DFT results

| Formula | Symmetry | Case | Functional | Remark | Result | lab value |
|---|---|---|---|---|---|---|
| As4 Mg2 Pb1 Si1 | I4̄ | - | DFT (PBEsol) | - | V/N 26 Å³ per atom | - |
| Y2LuRu2In | I4/mmm | - | DFT (PBEsol) | - | V/N 21 Å³ per atom | - |
| hafnium zirconium platinum sulfide HfZrPtS₆ | P3m1 | - | r²SCAN+D3(BJ) | - | E_f -1.4 eV per atom | - |
| Bi1 Na1 Se1 Te1 | R3m | - | DFT (PBEsol) | without LO-TO splitting | maximum zone-center phonon frequency (no LO-TO splitting) 155 cm⁻¹ | - |
| sodium lithium yttrium phosphide NaLi₂YP₂ | P3̄m1 | - | DFT-LDA | - | E_f -1.0 eV per atom | - |
| YZn₃Ni₂ intermetallic | Cmmm | - | WC | - | density of states within about 0.2 eV of the Fermi energy 0.578 states/eV per atom | - |
| barium strontium tungsten oxide Ba₂SrWO₆ | Fm3̄m | - | optB88-vdW | - | V/N 16 Å³ per atom | - |
| MoRu₂Ni intermetallic | P6̄m2 | - | vdW-DF-cx | - | E_f 0.1 eV per atom | - |
| mercury silver iodide HgAg₂I₄ | I4̄2m | - | PET-MAD-S 1.6 (machine-learned potential) | - | E_f -0.5 eV per atom | - |
| layered LiCrO₂ | R3̄m | - | optB86b-vdW | - | magnetic moment per atom 0.8 μB per atom | - |
| Au1 P3 Si2 | Imm2 | - | PET-OMat-S+D3(BJ) (machine-learned potential) | - | lowest optical-branch frequency at the BZ center (negative for an imaginary mode) 68.54 cm⁻¹; isotropic average of the lattice thermal conductivity tensor at 300 K 9.165 W/(m·K); average lattice thermal conductivity of the isotopically pure crystal at 300 K 9.227 W/(m·K) | - |
| CuPt-ordered InGaP2 | R3m | - | HSE06 hybrid DFT | doubtful: it includes the strain energy of another functional's geometry | relative energy vs. the P4̄m2 polymorph 11.70 meV per atom | - |
| CuAl intermetallic | Pm3̄m | under biaxial strain of +2.4% in the (001) plane | HSE06 hybrid DFT | doubtful | strain energy per atom 0.309 meV per atom | - |
| ordered AgAuSe₀.₅S₀.₅ | Pm | - | DFT (PBEsol) | doubtful: the cell and its end members may not have kept one structure | enthalpy of mixing ΔH_mix from the P21/m end members AgAuS and AgAuSe 4.307 meV per atom | - |
| PtCu₃Ag₂ intermetallic | P3̄m1 | at the lattice parameters of NiCu₃Ag₂ | DFT (PBEsol) | - | density of states within about 0.2 eV of the Fermi energy 0.317 states/eV per atom | - |
| La3Te2O | C2/m | - | r2SCAN meta-GGA | - | lattice constant a 7.134 Å; cell parameter along the b axis 4.121 Å; unit-cell parameter c 11.28 Å; mass per unit volume 6.891 g/cm³; average nearest-neighbor distance ⟨d_NN⟩ 2.962 Å; average distance from O to its 6 nearest neighbors 2.709 Å | - |
| monoclinic WO₃ | P2₁/c | - | DFT-LDA | doubtful: the cells may differ in a second way, such as a distortion that only some of them made, so their differences needn't come from the stated change | theoretical electronic band gap 1.6 eV | band gap 2.6 eV (bulk) |
| Al1 S1 Si1 | R3̄m | external pressure of 4 GPa | r²SCAN+D3(BJ) | - | lowest optical-branch frequency at the BZ center (negative for an imaginary mode) 85.68 cm⁻¹; isotropic average of the lattice thermal conductivity tensor at 300 K 28.57 W/(m·K); κ_lat ⊥ c at 300 K 37.62 W/(m·K); phonon thermal conductivity along the c-axis at 300 K 10.49 W/(m·K); average lattice thermal conductivity of the isotopically pure crystal at 300 K 29.16 W/(m·K) | - |
| CdHfN2 | R-3m | -1.6% biaxial strain in the (0001) plane | HSE06 hybrid DFT | - | V/N 12 Å³ per atom | - |
| Be2SnSiP4 | I-4 | - | DFT (PBEsol) | - | E_f -0.3 eV per atom | - |
| TiPt₆Pd intermetallic | P4/mmm | external pressure of 15 GPa | DFT (PBEsol) | - | density of states within about 0.2 eV of the Fermi energy 0.854 states/eV per atom | - |
| Ti2Nb2N3 | I4/mmm | - | HSE06 hybrid DFT | - | theoretical electronic band gap 0.0 eV | - |
| ordered Sc₀.₂₅In₀.₅Al₀.₂₅N | Amm2 | external pressure of 4 GPa | PBE0 | - | theoretical direct band gap 3.158 eV | - |
| cesium thallium bromide CsTlBr₂ | R3̄m | - | DFT (PBEsol) | - | E_f -1.4 eV per atom | - |
| MgAg2Al2 | C2/m | at 1.5 GPa | EAM (force field) | doubtful: it relaxed to a cell whose proportions differ from the given one's by over 8% | lowest optical-branch frequency at the BZ center (negative for an imaginary mode) 29.76 cm⁻¹ | - |
| ordered Cs₀.₅Rb₀.₅CaAs | P4mm | - | DFT (PBEsol) | - | Debye temperature derived from elastic moduli 179.3 K | - |
| BaGa intermetallic | R3̄m | +3% [112̄0] uniaxial strain, lateral dimensions fixed | r2SCAN meta-GGA | - | theoretical electronic band gap 0.0 eV | - |
| Ti3Te4S2 | P1 | - | r²SCAN+D3(BJ) | - | E_f -1.0 eV per atom | - |
| rhodium silicide RhSi₂ | Fm3̄m | - | DFT (PBEsol) | - | density of states within about 0.2 eV of the Fermi energy 0.317 states/eV per atom; average v_F 8.684 10⁵ m/s; G_H 20.16 GPa; E_VRH 58.23 GPa; single-crystal elastic constant C11 186.8 GPa; single-crystal elastic constant C12 166.1 GPa | - |
| ordered Mg₀.₁₂₅Cd₀.₈₇₅Te | P3m1 | - | evGW0@PBEsol | - | theoretical electronic band gap 1.5 eV | - |
| CaHf₂Ir₂ intermetallic | I4/mmm | - | DFT-LDA | - | density of states within about 0.2 eV of the Fermi energy 0.654 states/eV per atom | - |
| niobium phosphide NbP₂ | C2/m | +3.6% [010] uniaxial strain, lateral dimensions fixed | PET-OMat-S (machine-learned potential) | without LO-TO splitting | maximum zone-center phonon frequency (no LO-TO splitting) 379 cm⁻¹ | - |